At the r2SCAN ΔSCF on r2SCAN+rVV10 geometries level, an O atom (bonded to C, and to Al of the surface; accepting an H bond from O) of intact adsorbed acetylacetone (enol) on pristine α-Al₂O₃(0001) (adsorption density 0.73 nm⁻²) (remark: not checked against measurements; at best metastable, as a reacted form is lower; less sure, as electrons probably drifted into a level that the hole pulls down) shows an O 1s binding energy minus that of O bonded to C in gaseous acetylacetone of 0.79 eV and a final-state (screening) part of the O 1s shift (relative to O bonded to C in gaseous Hacac) of -1.06 eV.
According to r²SCAN, Sn substituting for N at an intrinsic stacking fault (ISF) on (111) in GaN (gallium nitride) in F-43m (in the q = -1 charge state) (remark: not checked against measurements) has a dopant segregation energy at the site closest to the fault plane, taken from the side of the polar fault with the lower dopant energy, negative values meaning segregation is favored of 0.227 eV and a dopant segregation energy at the most favorable site near the fault, taken from the side of the polar fault with the lower dopant energy, negative values meaning segregation is favored of 0.095 eV.
At the B2GP-PLYP-D3(BJ)//ωB97X-D3(BJ) level, the gas-phase dissociative electron attachment e⁻ + ZrCl3(OMe) → ZrCl3 + OCH3⁻ (remark: not checked against measurements) shows a thermochemical threshold at 0 K of 3.61 eV.
At the ωB97M-V/SMD//B3LYP-D4 with 12 explicit outer waters level, [WO(C₂H₂O₃)(OH)₂(H₂O)](aq) (octahedral, singlet, ligand bound by 1 alcohol O and 1 carboxyl O; ligand, in any protonation state: glycolate) shows a total intrinsic atomic orbital (IAO) charge on the outer waters of 0.16 e.
At the PBEsol on HSE06 geometries level, a V_Ga center in zincblende gallium phosphide (charge -1, spin 1, about C3v symmetry, nucleus: Ga with 4 P at 2.33 to 2.39 Å, 4.44 Å from the atom with the most spin, mean of 3 alike) (remark: rough, as it's sensitive to the k-mesh; the isotropic part lacks core polarization) shows an isotropic hf interaction constant a of ⁶⁹Ga of 5.42 MHz and a ⁶⁹Ga anisotropic hyperfine parameter b (A∥ = a + 2b) of 1.19 MHz.
According to a mean-field microkinetic model on optB88-vdW//rev-vdW-DF2 (worse than guessing on published processes), thermal ALD of Al3Ti on Al-terminated Al3Ti(110) from Ti(N(CH3)2)2Cl2, then Al(N(CH3)2)3, then H2 (doses: 10 Pa for 2 s then 100 Pa for 10 s then 100 Pa for 10 s, with 5 s purges) (remark: this model missed its lab check; growth from the precursor alone may be false; the model has no sink for the precursor's carbon, so any that stays limits growth; saturation is unsure, as dense layers rebuild the surface; no growth of Al3Ti, with solid AlN favoured; that may be false, as this functional puts deposition too far uphill; the precursor alone deposits more if its residues can form a compound; not yet steady) has a net growth per cycle (GPC) of Al at 400 °C of 0.37 atoms/nm² and a net growth per cycle (GPC) of Ti at 400 °C of 0.036 atoms/nm².
At the BEEF-vdW on rev-vdW-DF2 geometries level, an ordered monolayer of the sulfonic acid C12H26O3S (R-SO3H → RSO3* + ½ H2, R = dodecyl) on clean Ru(0001) (4.54 molecules/nm², 2 per cell) (remark: this kind of calculation missed its lab check; such changes were mostly too negative) shows a coating-induced work function change of -2.82 eV.
According to PBEsol ΔSCF on r2SCAN+rVV10 geometries, a C atom (in C2H4O2; bonded to 3 H and C) of reacted acetic acid (inserted into a surface Si-Si bond) on silicon (100) surface (2×1) whose dimers each carry one hydrogen atom and one NH₂ group, with all the groups on the same side of the row (adsorption density 0.85 nm⁻²) (remark: other products may be lower) has a binding energy Eb of the carbon 1s level with respect to the vacuum level of the surface without adsorbates (calibrated to one measured line) of 289.29 eV.
According to HSE06, a Ta_B center in c-boron nitride (neutral charge state, spin magnetic moment 2 μB) (remark: the force constants are rough) has an onsite force constant Φii of the tantalum atom along any direction of 35.0 eV/Å².
According to r2SCAN+rVV10, low (α) cristobalite SiO₂(101) with 4.9 nm⁻² single silanols, after F substitution of 1.2 nm⁻² OH (surface unit cell of 1.63 nm²) has a ⟨q_Bader⟩, added F, CN_Si = 1 of -0.86 e and a mean F-Si bond distance for added F coordinated to 1 Si of 1.576 Å.
At the LDA on r2SCAN+rVV10 geometries level, Si in place of Hf at the 180° domain wall on (010) in polar orthorhombic (Pca21) HfO2 (with the tetragonal pattern reversed and the polar layers in register, which is locally Pbca, charge 0, defect at (0, 0, 0) of the non-polar parent's cell, one defect per 53 Å² of wall, wall moving with oxygen staying in its cation tetrahedron) (remark: not checked against measurements) shows an activation energy of the single wall step that crosses the defect, taken in the easier direction of 1.389 eV, an energy barrier for the domain wall to step through the defect in the harder direction of 1.749 eV, an Ea for domain-wall motion past the defect (overall, easy direction) of 1.986 eV, a largest overall uphill energy for the domain wall to get past the defect, harder of the two directions of 1.986 eV and a pristine-wall migration barrier for the same area of wall of 1.975 eV.
At the r2SCAN+rVV10 level, regular Si–Si bond near the Si(001)/SiO₂ interface (0.2 Å into the amorphous SiO2 from interface 2, total charge 0, reaction: Si-Si + H2O → Si-OH + H-Si) (remark: one path at one site in one model; the bonds that change differ from those named; an end point may not be fully relaxed; not checked against measurements) shows a forward activation energy of 2.24 eV, a reverse reaction barrier of 1.89 eV and an energy change of the reaction (products minus reactants) of 0.35 eV.
According to r2SCAN with HSE06 band edges + a hydrogenic model with r2SCAN's band mass, a Kᵢ center in cassiterite (tin dioxide) (under the most favourable growth conditions for the dopant, Δμ_K = -1.5 eV relative to the elemental phase) (remark: a lower state may be missing; not checked against measurements) has a formation energy (charge 0, Fermi level at VBM) of 5.83 eV.
According to scalar-relativistic Hartree-Fock, an isolated pair of neutral B and Cr atoms (lowest electronic state found, relative to the separate atoms) (remark: not checked against measurements) has a potential energy of interaction with the atoms 0.8 Å apart of 56.73 eV, a potential energy of interaction with the atoms 0.9 Å apart of 34.35 eV, a potential energy of interaction with the atoms 1 Å apart of 21.47 eV, a potential energy of interaction with the atoms 1.1 Å apart of 14.21 eV, a potential energy of interaction with the atoms 1.2 Å apart of 9.852 eV and a potential energy of interaction with the atoms 1.3 Å apart of 6.959 eV.
At the scalar-relativistic r2SCAN level, an isolated pair of neutral Na and Te atoms (lowest electronic state found, spin-unrestricted) (remark: the basis may hold a barely bound electron too tightly) shows a number of spin-up minus spin-down electrons with the atoms 0.2 Å apart of 1 and a number of spin-up minus spin-down electrons with the atoms 0.4 Å apart of 1.
According to HSE06 on r2SCAN+rVV10 geometries, antipolar orthorhombic (Pbca) Hf0.5Zr0.5O2 with Ge on 6.25% of the cation sites (clamped to the polar phase's (111) plane at -2% biaxial strain, in its own lowest orientation, one quasi-random Hf15Zr15Ge2O64 cell) (remark: not checked against measurements) has a calculated band gap (counting any defect levels) of 5.22 eV.
According to RPBE, atomic O adsorbed on bare β-Mo₂N(001) (0.69/nm² coverage) (remark: the same calculation in r2SCAN+rVV10 missed its lab check; the surface is metastable, as it has a lower form) has an energy of adsorption, negative when adsorption is favorable of -5.65 eV and an adsorption energy per half O₂ molecule consumed, free O₂ as reference of -2.75 eV.
According to LC-ωPBE-D3(BJ)/SMD//B3LYP-D4 with no outer waters and a literature proton hydration energy, the aqueous half-reaction [VO2(H2O)4]⁺ + e⁻ ⇌ [VO(OH)2(H2O)2] + H2O (remark: the same calculation in ωB97M-V/SMD missed its lab check; the method's mean absolute error on like measurements is 0.44 V) has a standard reduction potential vs. SHE of 1.01 V.
According to DD-PBE0, interstitial O in amorphous In-Zn oxide (In:Zn = 1:2) (at a site where it rests at charge 0 as a peroxide ion, with O bonded to In at 2.23 Å, In at 2.32 Å, and O bonded to In at 2.19 Å, In at 2.29 Å, In at 2.41 Å, Fermi level at the conduction band minimum, against ½O2) (remark: a learned potential made the glass; not checked against measurements, and a related check on crystals missed; a single hole may be bound too weakly; one site in one model) has an energy required to form the defect in charge state -1 of 0.17 eV.
At the RPBE level, a Si dangling bond (backed by one Ge, one O and one Si) near the interface of HfO2/SiO2 on Si0.75Ge0.25(001) strained to Si (0.6 Å into the Si0.75Ge0.25 from interface 1, the upper (001) face of Si0.75Ge0.25 against SiO2, total charge 0, reaction: Si• + HF → Si-F + H) (remark: one path at one site in one model; the released atom ends up bonded, not free; not checked against measurements) shows a transition-state energy relative to the isolated neutral dangling bond and gas-phase HF of 1.12 eV, a final-state energy, EFS, with the bare neutral dangling bond and HF in the gas phase as the energy zero of -0.42 eV and a ΔE of reaction, isolated reactants to isolated products of 0.32 eV.
According to r²SCAN, ZrN (zirconium nitride) in Fm-3m (fully relaxed (111)[11-2] shear deformation) (remark: past the first instability in r2SCAN) has an ε⊥ (normal to the slip plane) at shear strain γ = 49% of 18.1 % and an ε⊥ (normal to the slip plane) at shear strain γ = 52.5% of 20.6 %.
According to B2GP-PLYP-D3(BJ)//ωB97X-D3(BJ), the gas-phase dissociative electron attachment e⁻ + HfCp2F → HfCp2⁻ + F (remark: not checked against measurements) has a thermochemical threshold at 0 K of 6.65 eV.
According to r²SCAN, an O atom (bonded to 1 In and 2 Ga; 3.38 Å from the defect) at interstitial H (charge -1; as a hydroxyl; nearest metals Zn at 2.6 Å, In at 2.6 Å, In at 2.7 Å, Ga at 2.8 Å and Ga at 3.1 Å) in non-crystalline In–Ga–Zn oxide with [In]:[Ga]:[Zn] = 4:2:3 (remark: such values missed their lab check; a learned potential made the glass; it may ionize in a larger cell; metals trap two of the electrons, and in HSE06 such forms are almost never as stable as charge +1) has a ¹⁷O quadrupole coupling constant (C_Q) of 5.09 MHz and a quadrupole asymmetry parameter η of 0.45.
At the LAK on r2SCAN geometries level, an In atom (bonded to 6 O; 2.63 Å from the defect) at interstitial H (charge +1; as a hydroxyl; nearest metals In at 2.4 Å, In at 2.5 Å, In at 2.6 Å, In at 2.8 Å and In at 3.3 Å) in amorphous In-Zn oxide (In:Zn = 5:1) (remark: such values missed their lab check, which had only other elements; a learned potential made the glass) shows a quadrupole coupling constant C_Q of ¹¹⁵In of 294 MHz.
According to transition-state theory on r2SCAN+rVV10, the reaction RuCpEt(CO)2 → C9H9O2Ru* + H* (by C-H scission; RuCpEt(CO)2 = dicarbonyl(cyclopentadienyl)(ethyl)ruthenium) on clean C54-TiSi₂(001) (1.57 nm² slab cell, gas phase at 10 Pa) (remark: this method missed its lab check on sticking probabilities; the product is barely a minimum; the slab has a lower form; with estimated vibrations) has a log10(k_−1/s⁻¹) for the reverse step at 250 °C of 12.9.
According to HSE06 on r2SCAN geometries, an In atom (bonded to 5 O; 3.99 Å from the defect) at an O vacancy holding one H (charge -1; as H on metal; the missing O was bonded to 3 In; nearest metals In at 1.4 Å, In at 1.9 Å, In at 2.3 Å, In at 3.1 Å and In at 3.8 Å) in amorphous form of In₂O₃ (remark: such values missed their lab check, which had only other elements; a learned potential made the glass; metals trap two of the electrons, and in HSE06 such forms are almost never as stable as charge +1) has a quadrupole coupling constant C_Q of ¹¹⁵In of 333 MHz.
According to scalar-relativistic LDA, a pair of neutral Lu and Hf atoms in vacuum (lowest electronic state found, relative to the separated-atom limit) (remark: not checked against measurements; lacks spin-orbit coupling, which matters here) has a potential energy of interaction with the atoms 1.1 Å apart of 150.9 eV, a potential energy of interaction with the atoms 1.2 Å apart of 93.15 eV, a potential energy of interaction with the atoms 1.3 Å apart of 57.87 eV, a potential energy of interaction with the atoms 1.4 Å apart of 36.00 eV, a potential energy of interaction with the atoms 1.5 Å apart of 21.99 eV and a potential energy of interaction with the atoms 1.6 Å apart of 13.13 eV.
According to HSE06 on r2SCAN+rVV10 geometries, a rutile-type TiO₂–SnO₂ superlattice with (100) interfaces (2/2 cation-layer stacking, stress-free) (remark: not checked against measurements) has an energy above the phase-separated mixture of 0.5 rutile TiO₂ and 0.5 rutile SnO₂ of 62.5 meV per formula unit.
At the r2SCAN+rVV10//rev-vdW-DF2 level, atomic Cl adsorbed on Si-terminated HfSi(210) (axes b < c < a) (remark: the same calculation in rev-vdW-DF2 missed its lab check) shows an Ead (negative = bound) of -4.10 eV and a formation energy with HCl(g) and H₂(g) as reference states of -1.83 eV.
According to r2SCAN+rVV10, the reaction La(OCH3)3* → La vacancy + La(OCH3)3(g) at a top La atom (originally bonded to 9 F) on LaF₃(0001) facet (surface unit cell of 1.33 nm²) (remark: not checked against measurements) has an energy required for desorption of the etch product of 6.59 eV.
At the r2SCAN+rVV10 level, layered hexagonal (held flat) AlN with Zn on 8.33% of the cation sites and Si on 8.33% of the cation sites (clamped to the wurtzite phase's (0001) plane at +2% biaxial strain, one quasi-random Al40Zn4Si4N48 cell) (remark: not checked against measurements) shows an energy relative to the wurtzite film of 314.7 meV per formula unit.
At the ωB97X-D3(BJ) level, gaseous PtO⁺ (quartet, cation of: platinum monoxide) shows a distance between Pt and O of 1.730 Å.